H-transfer step from adsorbed AlHCl₂ to the Mo(110) surface, AlHCl₂* → AlCl₂* + H*; r2SCAN+rVV10//rev-vdW-DF2 (remark: the same calculation in rev-vdW-DF2 missed its lab check); reaction barrier measured from the adsorbed reactant 0.13 eV; E_TS − E(gas-phase reactant) -2.80 eV
H-transfer step from adsorbed CH₃C(CH₂)CH₃ to the Ru(101̄1) surface, CH₃C(CH₂)CH₃* → CH₃C(CH₂)CH₂* + H*; r2SCAN+rVV10//rev-vdW-DF2 (remark: the same calculation in rev-vdW-DF2 missed its lab check); reaction barrier measured from the adsorbed reactant 0.19 eV; E_TS − E(gas-phase reactant) -1.69 eV